PBEsol ΔSCF on r²SCAN geometries run on amorphous SiO2 capacitor with TiN(001) electrodes and 1.7 excess O atoms per nm², O atom (bonded to 1 Si at 1.61 Å and 1 Ti at 1.89 Å with an angle of 116°; 4.2 Å from the defect's centre; 1.9 Å into the amorphous SiO2 from the electrode's outer plane) at La on Si's site (2.9 Å into the amorphous SiO2 from the electrode's outer plane) in a stack (remark: atoms' shifts narrowly missed their lab check; one small model of the interface; atoms move off their sites) finished: O 1s core-level shift relative to the same atom in the defect-free structure = -2.56 eV, initial-state O 1s binding energy shift relative to the same atom in the defect-free structure = -1.78 eV, final-state relaxation contribution to the O 1s BE shift vs. the same atom with no defect = -0.78 eV
HSE06 ΔSCF on r²SCAN+rVV10 geometries run on hydroxylated (0001) surface of hexagonal La2O3 with 10.0 OH groups per nm², surface O atom (bonded to H and 3 La, and to Hf of the adsorbate; donating an H bond to N; 0.2 Å below the adsorbate-free surface's top heavy atom) beside the adsorbed product of the step O-Hf(NEtMe)3* + H2O → O-Hf(NEtMe)2(OH)* + HNEtMe (earlier: Hf(NEtMe)4 binds at O-H and loses NEtMe as HNEtMe), coverage 0.83 per nm² (remark: its lab check passed, but had no case like this; one of several forms of this termination; the surface is metastable, as it has a lower form; the substrate's O line converged slowly; the product may have lower forms; a little less sure, as it converged slowly) finished: O 1s core-level shift with respect to the substrate line = 1.87 eV